bare TiN(100), reaction aniline → C6H6N* + H* (by C-H scission, on the surface's metal atoms), 1.16 nm² cell, gas at 10 Pa / transition-state theory on optB88-vdW//r²SCAN+rVV10 (remark: r2SCAN+rVV10 missed its lab check on sticking probabilities) / kB T² d ln k/dT for the reaction from the adsorbed state at 250 °C 1.41 eV / log10(k/s⁻¹) from the adsorbed state at 250 °C -0.9 / log10(k_−1/s⁻¹) for the reverse step at 250 °C 6.9 / log10 of the reaction probability at 250 °C -6.9
(101) twin interface in monoclinic ZrO₂ / HSE06 (remark: from thin grains and few k-points, so it can be tenths of an eV off; a lower structure may exist) / theoretical band gap Eg 5.41 eV / EHO − E_VBM(bulk) -0.04 eV / E_LUL − E_CBM,bulk 0.13 eV
F on O's site in amorphous In-Ga-Zn oxide (In:Ga:Zn = 3:1:1), at an O site originally bonded to Zn at 1.91 Å, In at 2.02 Å, In at 2.03 Å / r²SCAN (remark: a learned potential made the glass; not checked against measurements; one site in one model) / energy change on filling the oxygen vacancy from ½F₂ (charge 0 before and +1 after, Fermi level at the conduction band edge, negative if favourable) -4.19 eV
clean Ru(0001), O atom (bonded to C, and to Ru of the surface; one of 2 alike) of intact adsorbed RuCpEt(CO)2, at a coverage of 0.99/nm² / r²SCAN+rVV10 (remark: at best metastable, as a reacted form is lower) / O-C bond distance 1.25 Å / r(O_ads–Ru_surf) 2.13 Å / height relative to the topmost heavy atom of the surface before adsorption 2.1 Å
gas-phase reaction SiPh(OMe)3 + HF → SiPhF(OMe)2 + MeOH / ωB97M-V//PBE0-D3(BJ) (remark: not checked against measurements; the barrier from the reactants' complex may be much higher) / ΔH‡ (298 K), one step, relative to separated reactants 45.3 kJ/mol / ΔG‡ (298 K, 1 bar), one step, relative to separated reactants 95 kJ/mol / ΔG‡ (500 K, 1 bar), one step, relative to separated reactants 128 kJ/mol / ΔG‡ (700 K, 1 bar), one step, relative to separated reactants 161 kJ/mol
I loss from adsorbed MoI₂ to give MoI* and I* on β-Mo₂N(001) with Mo/N termination / harmonic transition-state theory on optB88-vdW//rev-vdW-DF2 (remark: the same calculation in rev-vdW-DF2 missed its lab check on barriers) / log10 kb (s⁻¹ per site, unit coverages) at 300 °C 10.5
gaseous TiCl2(OH), name: dichloro(hydroxo)titanium / ωB97M-V//ωB97X-D3(BJ) / positive-ion energy change on relaxing from the neutral's geometry -0.32 eV
RuCl(CO)_ad → RuCl_ad + CO_ad on I-precovered RuAl(100) (Al-term., 5.6 I_ad/nm²), lateral cell area: 1.07 nm² / optB88-vdW//rev-vdW-DF2 (remark: the same calculation in rev-vdW-DF2 missed its lab check on clean surfaces' barriers; the barrier may be too high, as the path starts above the reactants' lowest state; the saddle has no imaginary mode on a rigid slab; the surface itself rearranges) / reaction barrier measured from the adsorbed reactant 1.83 eV / change in transition-state energy from the clean surface, with both energies relative to the gas 0.97 eV